DFT results

Crystal & Space group & Case & Theory & Work function [eV] \\
\hline
Ag2 Li1(0001) surface & P-3m1 & 6.8 Å slab & RPBE & 4.0 \\